{"compound": "CaPdAuSn", "space_group": "F4̄3m, no. 216", "method": "r2SCAN", "Fermi-level DOS projected onto Ca 3d orbitals (per eV per Ca atom)": 0.30, "Fermi-level DOS projected onto Pd 4d orbitals (per eV per Pd atom)": 0.25, "Fermi-level DOS projected onto Au 5d orbitals (per eV per Au atom)": 0.091, "Fermi-level DOS projected onto Sn 5s orbitals (per eV per Sn atom)": 0.059, "Fermi-level DOS projected onto Sn 5p orbitals (per eV per Sn atom)": 0.56}
{"compound": "PdZnIn", "space_group": "I4/mmm, no. 139", "method": "r2SCAN", "reflectivity for light of wavelength 450 nm [%]": 46, "reflectivity for light of wavelength 550 nm [%]": 54, "reflectivity for light of wavelength 633 nm [%]": 73, "reflectivity for light of wavelength 650 nm [%]": 75}
{"compound": "Zr₄Ni₂Ga₅", "space_group": "P2/m, no. 10", "method": "r2SCAN", "average net Bader charge per Zr atom [e]": 1.40, "average net Bader charge per Ni atom [e]": -1.16, "average net Bader charge per Ga atom [e]": -0.66}
{"compound": "barium perrhenate", "space_group": "P3̄m1, no. 164", "method": "r2SCAN + SOC", "SOC-induced valence-band spin splitting [meV]": 0.00, "valence-band spin-splitting constant [eV Å]": 0.00, "spin splitting of the conduction band [meV]": 0.00, "spin-splitting strength α in the conduction band [eV Å]": 0.00}
{"compound": "Mo₂Pd₅Pt₅", "space_group": "C2/m, no. 12", "method": "r2SCAN", "σ_abs/V for a small spherical nanoparticle in water at λ = 400–700 nm [μm²/μm³]": 7.8, "σ_abs/V for a small spherical nanoparticle in water at λ = 700–1350 nm [μm²/μm³]": 2.3}
{"compound": "CeNdBr₅", "space_group": "P2₁/m, no. 11", "method": "r2SCAN+rVV10", "valence-band effective DOS at room temperature [cm^-3]": 3.7e+20, "separation of the two highest valence bands in the VBM spin channel [eV]": 0.00, "splitting between the highest spin-up and highest spin-down valence states [eV]": 2.97}
{"compound": "La₂Mg₄IrCu", "space_group": "Amm2, no. 38", "method": "r2SCAN", "elastic stiffness constant C11 [GPa]": 77.4, "elastic stiffness constant C12 [GPa]": 56.4, "elastic stiffness constant C13 [GPa]": 31.6, "elastic stiffness constant C22 [GPa]": 72.5, "elastic stiffness constant C23 [GPa]": 47.4, "elastic stiffness constant C33 [GPa]": 98.8}
{"compound": "Ba₂InAsS₅", "space_group": "Cmc2₁, no. 36", "method": "r2SCAN+rVV10", "E_form [eV atom⁻¹]": -1.4}
{"compound": "Sc₂HfZn₂", "space_group": "Cmcm, no. 63", "method": "r2SCAN", "E_form [eV atom⁻¹]": -0.2}
{"compound": "ZrNi15Si4", "space_group": "P4/mmm", "method": "r2SCAN", "worst-axis ρ0λ [×10⁻¹⁶ Ω m²]": 49.4}
{"compound": "Ba₂CaSn₂Sb₄", "space_group": "C2/m, no. 12", "method": "r2SCAN+rVV10", "worst-axis ρ0λ [×10⁻¹⁶ Ω m²]": 102}
{"compound": "CoFe₂(PO₄)₃", "space_group": "R3̄c, no. 167", "method": "r2SCAN+U", "separation of the two highest valence bands in the VBM spin channel [eV]": 0.00}
{"compound": "MnFe(BO₃)₂", "space_group": "P1̄, no. 2", "method": "r2SCAN+U", "μ_Mn [Bohr magnetons]": -3.37, "μ_Fe [Bohr magnetons]": 4.01}
{"compound": "CsTl5Br6", "space_group": "C2/m", "method": "r2SCAN+rVV10", "energy separation between the two highest valence bands [eV]": 0.27}
{"compound": "Ni₂AlO₄", "space_group": "Imma, no. 74", "method": "r2SCAN+U", "3d orbital population per Ni atom (occupied states)": 8.1, "mean energy of the filled nickel 3d states measured from the Fermi level [eV]": -3.60, "3p orbital population per Al atom (occupied states)": 0.6, "mean energy of the filled aluminum 3p states measured from the Fermi level [eV]": -5.24, "2p orbital population per O atom (occupied states)": 5.1, "mean energy of the filled oxygen 2p states measured from the Fermi level [eV]": -3.98}
{"compound": "Rb₅AsSe₄Cl₂", "space_group": "Amm2, no. 38", "method": "r2SCAN+rVV10", "magnitude of the Cl quadrupole coupling constant [MHz]": 2.92, "maximum chlorine nuclear quadrupole resonance (NQR) frequency [MHz]": 1.54}